First-principles data

HSE06 on r2SCAN geometries run on amorphous InGaZnO4 quenched at 270 K/ps, O atom (bonded to 1 In, 1 Ga and 1 Zn; 3.99 Å from the defect) at interstitial H (charge +1; as a hydroxyl; nearest metals Zn at 2.4 Å, Zn at 2.6 Å, In at 2.7 Å, Ga at 3.0 Å and In at 3.0 Å) (remark: such values missed their lab check; a learned potential made the glass; includes a lasting rearrangement of the glass) finished: ¹⁷O quadrupolar coupling constant C_Q = 5.38 MHz